When the neutral v$_{Te}$ defect (site 2 of 4) in Sn$_2$Ge$_3$SeTe$_4$ (Cm) (30-atom supercell, elemental reference states) is calculated with r2SCAN+SOC (remark: doubtful: it includes the strain energy of another functional's geometry), the formation energy is 2.26 eV.
When a neutral Si vacancy (site 2 of 2) in Sn5Ge5Si2 (Cm) (36-atom cell, from the pure elements) is calculated with HSE (remark: doubtful: it includes the strain energy of another functional's geometry), the formation energy is 1.33 eV.
When the neutral Se$_{Te}$ defect in Sn$_3$TeSe$_3$ (P2$_1$/m) (28-atom supercell, elemental reference states) is calculated with r²SCAN, the formation energy is -0.38 eV.
When the neutral Pd$_{Pt}$ defect in Pd$_8$Pt$_4$Ba (C2/m) (26-atom supercell, elemental reference states) is calculated with r²SCAN, the formation energy is 0.27 eV.
We ran SevenNet-0 (machine-learned potential) on a neutral Na vacancy (site 3 of 3) in Na2SO3 (P-3) (36-atom cell, from the pure elements) and found that its formation energy is 1.93 eV.
When the neutral Cu$_{i}$ defect in NbLaO$_4$ (P2/c) (24-atom supercell, elemental reference states) is calculated with r²SCAN (remark: doubtful: it includes the strain energy of another functional's geometry), the formation energy is 3.77 eV.
We ran vdW-DF-C09 on a neutral Zn vacancy in Ca3ZnO4 (Cmmm) (32-atom cell, from the pure elements) (remark: doubtful: it includes the strain energy of another functional's geometry) and found that its formation energy is 5.35 eV.
We ran r2SCAN+D3(BJ) on the neutral v$_{Ti}$ defect in TiHf$_2$Te$_6$ (P$\bar{3}$m1) (36-atom supercell, elemental reference states) and found that its formation energy is 3.88 eV.
When the neutral v$_{Pd}$ defect in Ag$_2$PdSc$_3$ (P4/mmm) (24-atom supercell, elemental reference states) is calculated with AM05 (remark: doubtful: it includes the strain energy of another functional's geometry), the formation energy is 2.52 eV.
When the neutral v$_{Hg}$ defect (site 1 of 2) in Zn$_3$Hg$_2$CdS$_6$ (P3m1) (48-atom supercell, elemental reference states) is calculated with TM (remark: doubtful: it includes the strain energy of another functional's geometry), the formation energy is 1.79 eV.
When the neutral v$_{In}$ defect in InTi$_4$GeC$_2$ (P$\bar{6}$m2) (32-atom supercell, elemental reference states) is calculated with r2SCAN+rVV10, the formation energy is 2.65 eV.
When the neutral v$_{N}$ defect (next to 2 Sc and 4 Zr) in Zr$_5$Sc$_3$N$_8$ (R$\bar{3}$m) (32-atom supercell, elemental reference states) is calculated with r²SCAN, the formation energy is 3.92 eV.
We ran rMS-RPBEl on the neutral v$_{As}$ defect in Al$_2$AsSb (Pmc2$_1$) (64-atom supercell, elemental reference states) (remark: doubtful: it includes the strain energy of another functional's geometry) and found that its formation energy is 3.66 eV.
When a neutral F interstitial in Sr2HfTiO6 (C2/m) (30-atom cell, from the pure elements) is calculated with vdW-DF-cx (remark: doubtful: it includes the strain energy of another functional's geometry), the formation energy is -0.43 eV.
When the neutral B$_{i}$ defect in Ni$_9$Ti$_2$Sb (P4/mmm) (48-atom supercell, elemental reference states) is calculated with HSE (remark: doubtful: it includes the strain energy of another functional's geometry), the formation energy is 0.03 eV.
We ran PET-MAD-S 1.6 (machine-learned potential) on a neutral Te vacancy in SrAg2Te2 (I4/mmm) (25-atom cell, from the pure elements) and found that its formation energy is 2.03 eV.
We ran PET-OMat-S (machine-learned potential) on the neutral Sb$_{Ga}$ defect (site 1 of 2) in AlGaSb$_2$ (C222) (24-atom supercell, elemental reference states) and found that its formation energy is 1.49 eV.
When the neutral Pt$_{Ni}$ defect (site 3 of 3) in Ni$_3$Pt$_3$Fe$_2$ (Pmmm) (32-atom supercell, elemental reference states) is calculated with r²SCAN, the formation energy is 0.23 eV.
When the neutral Al$_{Ga}$ defect (4-fold site) in Al$_4$Ga$_3$AuBa$_2$ (P$\bar{4}$m2) (30-atom supercell, elemental reference states) is calculated with r²SCAN, the formation energy is 0.24 eV.
We ran GGA-PBEsol on the neutral v$_{Fe}$ defect in PdPt$_3$Fe$_4$ (P4/mmm) (32-atom supercell, elemental reference states) and found that its formation energy is 1.70 eV.
We ran OFR2 on the neutral Zr$_{i}$ defect in AgZr$_4$ (I4/mmm) (Zr-rich case, periodic cell with 25 atoms) (remark: doubtful: it includes the strain energy of another functional's geometry) and found that its formation energy is 3.56 eV.
When the neutral Cd$_{i}$ defect in Zn$_2$HgCdSe$_4$ (P$\bar{4}$2m) (32-atom supercell, elemental reference states) is calculated with r²SCAN (remark: doubtful: it includes the strain energy of another functional's geometry), the formation energy is 1.71 eV.
When the neutral v$_{Ge}$ defect (site 10 of 10) in Ge$_{10}$Si$_5$C (P1) (32-atom supercell, elemental reference states) is calculated with SOGGA (remark: doubtful: it includes the strain energy of another functional's geometry), the formation energy is 2.34 eV.
We ran r2SCAN+rVV10 on the neutral Li$_{P}$ defect in CoLiPO$_4$ (C2/c) (42-atom supercell, elemental reference states) and found that its formation energy is 5.89 eV.